We ran r2SCAN on the 193Ir Mössbauer spectrum of Sc₂Ni₃IrGe₄ (P4̄m2, No. 115) and found that its quadrupole splitting (Ir) is -0.68 mm/s, its field gradient Vzz (Ir) is -4.41 ×10²¹ V/m² and its field gradient's asymmetry (Ir) is 0.00.

We ran r2SCAN with HSE06 band edges on Mg on Sc's site in ZnSc2O4 (Fd-3m) (in the growth that favours it most) and found that its formation energy with Fermi level in mid gap is 0.08 eV.

We ran r2SCAN with spin–orbit coupling on BaLaAuTeSe₂ (Cmcm, No. 63) and found that its undoped carriers of each sign (600 K) is 1.7e+14 per cm³.

We ran r2SCAN with HSE06 band edges on a substitutional La impurity at the Ba site (La_Ba) in Ba₂NdSbO₆ (R3̄, No. 148) (in the growth that favours it most) and found that its formation energy with Fermi level in mid gap is 0.62 eV.

We ran r2SCAN on the 197Au Mössbauer spectrum of PdAu₂Sn₄ (R3̄m, No. 166) and found that its quadrupole splitting (Au) is -0.82 mm/s, its field gradient Vzz (Au) is -7.73 ×10²¹ V/m² and its field gradient's asymmetry (Au) is 0.02.

We ran r2SCAN on GaPO₄ (C222₁, No. 20) (at 300 K) and found that its lattice thermal conductivity is 6.0 W/(m K), its isotopically pure lattice thermal conductivity is 6.0 W/(m K), its lattice thermal conductivity in 100 nm grains is 4.2 W/(m K), its lattice thermal diffusivity is 3.2 mm²/s and its heat capacity weighted anharmonic linewidth percent of frequency is 2.1.

When Cs₃(B₁₂H₁₂)Br (R3̄m, No. 166) (at 300 K) is calculated with r2SCAN, the frequency below which heat is carried (50%) is 27 cm-1 and the frequency below which heat is carried (90%) is 59 cm-1.

We ran r2SCAN on RuOsP4 (P2/m) and found that its quadrupole coupling size (Os) is 852 MHz and its highest NQR line (Os) is 460 MHz.